Within PBEsol, ordered InP$_{0.8}$As$_{0.2}$ (space group Cm) is found to have an atomic volume of 25.9 A^3/atom.